Calculated properties

orthorhombic Sn2Mn3 (space group Pnma), -2.25% biaxial strain in the (001) plane | HSE06 | net magnetization 2.47 μB per atom
tetragonal GaMn6Ge (space group P4/mmm), +2% biaxial strain in the (100) plane | TM | electronic DOS in a window of about ±0.2 eV centered on the Fermi energy 0.779 states/eV per atom | spin polarisation in the vicinity of the Fermi level -8.19 % | maximum site-projected spin moment 3.338 μB
orthorhombic In2Ga2B2AsSb5 (space group Pmm2), at 4.5 GPa | r2SCAN | d_max from Ga to its first coordination shell 2.579 Å | ΔV/V -6.060 %
tetragonal Hg4BeTe5 (space group I-4), +1.6% biaxial strain in the (001) plane | r2SCAN | (001) out-of-plane strain -2.001 %
orthorhombic Ga4Nb2Hf (space group Immm) | SG4 | formation energy from the elements -0.39 eV per atom
rhombohedral V3TaO8 (space group R-3), on the lattice of TaIr3O8 | PBEsol | elastic stiffness coefficient c13 182.6 GPa | elastic stiffness coefficient c33 234.4 GPa | elastic stiffness coefficient c44 104.0 GPa | maximum site-projected spin moment 1.197 μB | ν (Hill average) 0.330 | longitudinal wave velocity of the polycrystalline aggregate 7.059 km s⁻¹
monoclinic MoZrTi2S8 (space group P2/m), -2.25% uniaxial strain along [100], other dimensions held | rVV10 | average distance from each atom to its closest neighbor 2.456 Å | shortest S nearest-neighbour distance 2.435 Å | d_max from S to its first coordination shell 2.538 Å
monoclinic TaHfTeSSe2 (space group C2/m) | LDA | electronic DOS in a window of about ±0.4 eV centered on the Fermi energy 0.414 states/eV per atom